Calculated properties

Crystal & Space group & Case & Method & Remark & Result \\
\hline
non-crystalline In–Ga–Zn oxide with [In]:[Ga]:[Zn] = 2:1:1 & - & In atom (bonded to 5 O and 1 H; to 6 O without the defect; 2.09 Å from the defect) at an O vacancy holding two H (charge 0; as two H on metals; the missing O was bonded to 4 In; nearest metals In at 1.9 Å, In at 2.4 Å, In at 2.6 Å, In at 3.5 Å and In at 3.6 Å) & LAK on r²SCAN geometries & such values missed their lab check, which had only other elements; a learned potential made the glass; includes a lasting rearrangement of the glass & quadrupole coupling C_Q of ¹¹⁵In -291 MHz \\
amorphous form of Ga$_{2}$O$_{3}$ & - & Ga atom (bonded to 5 O; 2.05 Å from the defect) at an O vacancy (charge 0; the missing O was bonded to 3 Ga; nearest metals Ga at 1.5 Å, Ga at 1.7 Å, Ga at 2.0 Å, Ga at 2.8 Å and Ga at 3.1 Å) & DFT (r2SCAN) & not checked against measurements; a learned potential made the glass; with the core hole its sign may differ & initial-state Ga 1s binding-energy shift (relative to its element's mean in the defect-free film) 0.31 eV; initial-state Ga 1s binding-energy shift (relative to the same atom without the defect) 0.40 eV \\
amorphous In-Ga-Zn oxide (In:Ga:Zn = 5:1:6) & - & In atom (bonded to 6 O; 2.70 Å from the defect) at an O vacancy holding two H (charge +2; as one H on metal and a hydroxyl; the missing O was bonded to 1 In, 1 Ga and 1 Zn; nearest metals Zn at 1.7 Å, Ga at 2.0 Å, In at 2.8 Å, Zn at 3.3 Å and Zn at 3.3 Å) & DFT (r2SCAN) & such values missed their lab check, which had only other elements; a learned potential made the glass & quadrupole coupling C_Q of ¹¹⁵In -150 MHz; field-gradient asymmetry η 0.46 \\
HfO$_{2}$ (0 0 1) surface & P2$_{1}$/c, #14 & baddeleyite structure, axes a < b < c, β = 100°, 15.6 Å slab, relaxed in the 1×1 cell, cut between atomic planes 0.21 Å apart, with O outermost on both sides, for the Hf atom 1.16 Å below the outermost atom & DFT (r2SCAN) & - & outward displacement from the bulk site 0.12 Å; lateral displacement from the bulk site 0.06 Å; Bader charge 2.60 e; shortest Hf-O distance 1.999 Å \\
Al$_{2}$O$_{3}$ & R$\bar{3}$c, #167 & brittle cleavage parallel to the (01$\bar{1}$2) crystallographic plane, corundum-type structure, cut between atomic planes 1.35 Å apart, with O outermost on both sides & HSE06 on r²SCAN geometries & not checked against measurements & relaxed work of separation (both faces together, in the 1×1 cell) 3.59 J/m² \\
Si & - & rhenium interstitial ($\mathrm{Re_{i}}$), charge -1, spin 1, about Td symmetry, nucleus: Si with 4 Si at 2.31 to 2.39 Å and 1 Re at 2.46 Å, 2.46 Å from the atom with the most spin, mean of 4 alike & DD-PBE0 on HSE06 geometries & sensitive to the k-mesh; the isotropic part lacks core polarization & isotropic ²⁹Si hyperfine coupling a -5.81 MHz; axial ²⁹Si hyperfine coupling b (A∥ = a + 2b) 4.26 MHz \\
amorphous In-Ga oxide (In:Ga = 1:1) & - & O atom (bonded to 2 In and 1 Ga; 3.33 Å from the defect) at an O vacancy (charge 0; the missing O was bonded to 2 In and 1 Ga; nearest metals Ga at 1.5 Å, In at 1.7 Å, In at 2.7 Å, Ga at 3.1 Å and Ga at 3.2 Å) & LAK on r²SCAN geometries & such values missed their lab check; a learned potential made the glass & quadrupole coupling C_Q of ¹⁷O -2.72 MHz \\
gadolinium-doped ZrO$_{2}$ in the polar Pca2_1 phase, Gd on 6.25% of cation sites with compensating V_O on 1.56% of O sites & - & (001) film at +1% biaxial strain, one quasi-random Zr30Gd2O63 cell, single domain, axis 1 the long one and 3 along the polarization as counted from fluorite & r²SCAN+rVV10 & not checked against measurements & elastic constant C11 316 GPa; elastic constant C22 366 GPa; elastic constant C33 363 GPa; elastic constant C23 122 GPa; elastic constant C13 102 GPa; elastic constant C12 118 GPa \\